According to r²SCAN, an O atom (bonded to 3 In and 1 Zn; 2.69 Å from the defect) at an O vacancy with one H 3.4 Å away (charge -1; as H on metal; the missing O was bonded to 3 In and 1 Zn; the metals nearest to the vacant site are In at 1.7 Å, In at 2.0 Å, In at 2.4 Å, In at 2.5 Å and Zn at 3.7 Å) in amorphous indium zinc oxide with an atomic In:Zn ratio of 5:1 (remark: not checked against measurements; a learned potential made the glass; the structure isn't a minimum in HSE06; it may ionize in a larger cell; metals trap two of the electrons, and in HSE06 such forms are almost never as stable as charge +1; without the cell's charged background, about 0.2 eV higher per unit of positive charge; with the core hole its sign may differ) has an initial-state O 1s binding energy relative to the average for oxygen in the defect-free film of 0.31 eV and a ΔEB(O 1s, initial state) with respect to the same site in the defect-free cell of 0.21 eV.
At the r²SCAN level, an O atom (bonded to 4 Zn; 2.94 Å from the defect) at an O vacancy holding two H (charge +2; as one H on metal and a hydroxyl; the missing O was bonded to 2 In and 2 Zn; nearest metals Zn at 1.9 Å, Zn at 1.9 Å, In at 2.6 Å, In at 2.9 Å and Zn at 3.3 Å) in amorphous indium zinc oxide with an atomic In:Zn ratio of 1:5 (remark: not checked against measurements; a learned potential made the glass; without the cell's charged background, about 0.2 eV higher per unit of positive charge; with the core hole its sign may differ) shows an initial-state O 1s binding energy relative to the average for oxygen in the defect-free film of 0.16 eV and a ΔEB(O 1s, initial state) with respect to the same site in the defect-free cell of 0.07 eV.
At the r²SCAN level, an O atom (bonded to 2 In, 1 Ga and 1 Zn; to 2 In and 1 Ga without the defect; 3.66 Å from the defect) at an O vacancy holding one H (charge -1; as H on metal; the missing O was bonded to 1 In and 3 Zn; nearest metals Zn at 1.7 Å, In at 1.8 Å, Zn at 2.2 Å, Zn at 2.5 Å and Zn at 3.5 Å) in In-Ga-Zn oxide (amorphous, 1:1:2 metal atomic ratio) (remark: not checked against measurements; a learned potential made the glass; it may ionize in a larger cell; metals trap two of the electrons, and in HSE06 such forms are almost never as stable as charge +1; without the cell's charged background, about 0.2 eV higher per unit of positive charge; with the core hole its sign may differ) shows an initial-state O 1s binding energy relative to the average for oxygen in the defect-free film of -0.24 eV and a ΔEB(O 1s, initial state) with respect to the same site in the defect-free cell of -0.16 eV.
According to r²SCAN, an O atom (bonded to 3 In and 1 Zn; 3.75 Å from the defect) at an O vacancy with one H 2.4 Å away (charge -1; as H on metal; the missing O was bonded to 1 In and 3 Zn; the metals nearest to the vacant site are In at 1.7 Å, Zn at 1.8 Å, Zn at 2.0 Å, Zn at 2.3 Å and In at 3.3 Å) in amorphous indium zinc oxide with an atomic In:Zn ratio of 1:3 (remark: not checked against measurements; a learned potential made the glass; it may ionize in a larger cell; metals trap two of the electrons, and in HSE06 such forms are almost never as stable as charge +1; without the cell's charged background, about 0.2 eV higher per unit of positive charge; with the core hole its sign may differ) has an initial-state O 1s binding energy relative to the average for oxygen in the defect-free film of -0.47 eV and a ΔEB(O 1s, initial state) with respect to the same site in the defect-free cell of -0.11 eV.
According to r²SCAN, an O atom (bonded to 2 In and 1 Ga; 2.57 Å from the defect) at an O vacancy holding one H (charge +1; as H on metal; the missing O was bonded to 4 In; nearest metals In at 2.1 Å, In at 2.1 Å, In at 2.4 Å, In at 2.5 Å and Ga at 3.4 Å) in amorphous indium gallium oxide with an atomic In:Ga ratio of 2:1 (remark: not checked against measurements; a learned potential made the glass; without the cell's charged background, about 0.2 eV higher per unit of positive charge; with the core hole its sign may differ) has an initial-state O 1s binding energy relative to the average for oxygen in the defect-free film of 0.40 eV and a ΔEB(O 1s, initial state) with respect to the same site in the defect-free cell of 0.04 eV.
According to r²SCAN, an O atom (bonded to 2 Ga and 1 Zn; 3.70 Å from the defect) at an O vacancy holding one H (charge -1; as H on metal; the missing O was bonded to 2 Ga and 1 Zn; nearest metals Ga at 1.7 Å, Ga at 2.0 Å, Zn at 2.2 Å, Ga at 3.6 Å and Ga at 3.6 Å) in amorphous gallium zinc oxide with an atomic Ga:Zn ratio of 1:1 (remark: not checked against measurements; a learned potential made the glass; metals trap two of the electrons; without the cell's charged background, about 0.2 eV higher per unit of positive charge; with the core hole its sign may differ) has an initial-state O 1s binding energy relative to the average for oxygen in the defect-free film of 0.22 eV and a ΔEB(O 1s, initial state) with respect to the same site in the defect-free cell of 0.00 eV.
According to r²SCAN, an O atom (bonded to 2 In and 1 Ga; 2.96 Å from the defect) at an O vacancy (charge 0; the missing O was bonded to 1 In and 2 Ga; nearest metals Ga at 1.5 Å, Ga at 1.7 Å, In at 2.7 Å, Ga at 3.3 Å and Zn at 3.6 Å) in In-Ga-Zn oxide (amorphous, 3:2:1 metal atomic ratio) (remark: not checked against measurements; a learned potential made the glass; with the core hole its sign may differ) has an initial-state O 1s binding energy relative to the average for oxygen in the defect-free film of -0.40 eV and a ΔEB(O 1s, initial state) with respect to the same site in the defect-free cell of -0.24 eV.
At the r²SCAN level, an O atom (bonded to 3 In and 1 Zn; 2.78 Å from the defect) at an O vacancy (charge +2; the missing O was bonded to 2 In and 2 Zn; nearest metals Zn at 2.1 Å, In at 2.4 Å, Zn at 2.5 Å, In at 2.7 Å and In at 3.2 Å) in amorphous indium zinc oxide with an atomic In:Zn ratio of 2:1 (remark: not checked against measurements; a learned potential made the glass; without the cell's charged background, about 0.2 eV higher per unit of positive charge; with the core hole its sign may differ) shows an initial-state O 1s binding energy relative to the average for oxygen in the defect-free film of 0.07 eV and a ΔEB(O 1s, initial state) with respect to the same site in the defect-free cell of 0.36 eV.